Computed values

Task: estimate the DFT-r2SCAN result for orthorhombic TaVO2Se2 [Cmmm] (remark: doubtful: it includes the strain energy of another functional's geometry).
Answer: ΔEf -1.70 eV per atom

Task: estimate the revPBE result for tetragonal NiMgTe2 [P-4m2].
Answer: ΔEf -0.24 eV per atom

Q: What does DFT (LDA) give for In8P5As3 [Pm]?
A: The ΔEf is -0.20 eV per atom.

Q: What does MACE-MPA-0 (machine-learned potential) give for rhombohedral CuPb2O2Br [R-3m]?
A: The ΔEf is -1.00 eV per atom.